First-principles data

compound & space group & case & functional & frequency ω at which the normalized cumulative κ$_L$ of 100 nm grains reaches 50% [cm^-1] & frequency ω at which the normalized cumulative κ$_L$ of 100 nm grains reaches 90% [cm^-1] \\
\hline
TiMnRhSi (titanium manganese rhodium silicide) & F$\bar{4}$3m, No. 216 & at 300 kelvin & DFT-r2SCAN & 153 & 284 \\
F$_5$Fe$_3$O & C2/m, No. 12 & at 300 kelvin & r2SCAN+U & 90 & 215 \\
Sr$_3$GaP$_3$ (strontium gallium phosphide) & Cmce, No. 64 & at 300 kelvin & r2SCAN+rVV10 & 46 & 106 \\
Rb$_3$AuGe$_4$ (rubidium gold germanide) & Pmmn, No. 59 & at 300 kelvin & DFT-r2SCAN & 25 & 59 \\
O$_7$P$_2$Pd$_2$ & C2/c, No. 15 & at 300 kelvin & DFT-r2SCAN & 63 & 183 \\
Mg$_2$ScNbO$_6$ (magnesium scandium niobium oxide) & R3, No. 146 & at 300 kelvin & DFT-r2SCAN & 109 & 263 \\
CaRuO4 & I41/amd & at 300 K & DFT-r2SCAN & 66 & 189 \\
Ag$_2$O$_6$TeZr & R$\bar{3}$, No. 148 & at 300 kelvin & DFT-r2SCAN & 122 & 239 \\
GaCrMoO$_6$ (gallium chromium molybdenum oxide) & P4$_2$nm, No. 102 & at 300 kelvin & r2SCAN+U & 115 & 260 \\
La$_3$TaO$_7$ (lanthanum tantalum oxide) & P$\bar{1}$, No. 2 & at 300 kelvin & DFT-r2SCAN & 67 & 214 \\
Na$_2$Ni(SeO$_4$)$_2$·2H$_2$O & P$\bar{1}$, No. 2 & at 300 kelvin & r2SCAN+U & 62 & 166 \\
TiV$_2$Se$_4$ (titanium vanadium selenide) & C2/m, No. 12 & at 600 kelvin & DFT-r2SCAN & 69 & 146 \\
Mg$_2$FeF$_6$ (magnesium iron fluoride) & P4$_2$/mnm, No. 136 & at 300 kelvin & r2SCAN+U & 113 & 266 \\
CaO$_6$SiTe & P312, No. 149 & at 300 kelvin & DFT-r2SCAN & 113 & 245 \\
CaAu$_2$O$_4$ (calcium gold oxide) & I4$_1$/a, No. 88 & at 300 kelvin & DFT-r2SCAN & 71 & 180 \\
Cr(SO4)F & P-1 & at 600 K & r2SCAN+U & 100 & 407 \\
Ga2Te3 & Cc & at 300 K & r2SCAN+rVV10 & 37 & 74 \\
intermetallic Nb$_4$Co$_5$Bi$_5$ & I$\bar{4}$, No. 82 & at 300 kelvin & DFT-r2SCAN & 56 & 120 \\
SrVO(PO4) & C2/c & at 300 K & r2SCAN+U & 106 & 515 \\
CuInCr$_4$Se$_8$ (copper indium chromium selenide) & F$\bar{4}$3m, No. 216 & at 300 kelvin & DFT-r2SCAN & 55 & 124 \\
Ga$_2$STe$_3$Zn & P1, No. 1 & at 600 kelvin & r2SCAN+rVV10 & 42 & 74 \\
CdI2 & R-3m & at 300 K & r2SCAN+rVV10 & 33 & 67 \\
SrBr$_2$ (strontium bromide) & Pnma, No. 62 & at 300 kelvin & r2SCAN+rVV10 & 37 & 106 \\
Co$_2$GeS$_4$ & Fd$\bar{3}$m, No. 227 & at 300 kelvin & DFT-r2SCAN & 90 & 203 \\
Al$_2$O$_6$SiZn & C2/c, No. 15 & at 600 kelvin & DFT-r2SCAN & 74 & 446 \\
BaSrAuAs (barium strontium gold arsenide) & F$\bar{4}$3m, No. 216 & at 300 kelvin & r2SCAN+rVV10 & 69 & 119 \\
Th3P4-type As$_4$Th$_3$ & - & at 300 kelvin & r2SCAN+rVV10 & 60 & 111 \\
Ca$_5$Ge$_3$O$_{11}$ & P$\bar{1}$, No. 2 & at 300 kelvin & DFT-r2SCAN & 66 & 227 \\
Ca$_2$MoO$_4$ (calcium molybdenum oxide) & Pbca, No. 61 & at 300 kelvin & r2SCAN+U & 88 & 242 \\
Ca$_2$Sn$_3$O$_8$ (calcium tin oxide) & P6$_3$mc, No. 186 & at 300 kelvin & DFT-r2SCAN & 75 & 221 \\
MgFe$_2$PdO$_6$ (magnesium iron palladium oxide) & R3, No. 146 & at 600 kelvin & r2SCAN+U & 104 & 212 \\
pyrite-type MgSe2 & Pa-3 & at 600 K & DFT-r2SCAN & 69 & 110 \\